r2SCAN+U run on ZnAl2SiO6 (R3) finished: calculated direct gap Eg^dir = 5.65 eV
hybrid DFT (HSE06) run on Bi4Sb3Br21 (R-3) finished: calculated direct gap Eg^dir = 3.21 eV, calculated Eg^SOC = 2.46 eV